* short-circuited TiN(111)/Hf₀.₅Zr₀.₅O₂(001)/TiN(111) capacitor with a polar Pca2_1 film and N-terminated electrodes, 10 cation planes thick, ordered alloy, rock-salt TiN strained to fit the film, abrupt single-domain model, polarization counted from cubic fluorite, at the interface that the polarization points away from: r2SCAN+rVV10 (remark: not checked against measurements; an electrode reconstructed) interfacial Zr–Ti contact density (Zr in the film, Ti in the electrode) 5.0 per nm², shortest Zr(film)–Ti(electrode) distance 3.29 Å, average Zr–Ti contact length (Zr in the film, Ti in the electrode) 3.63 Å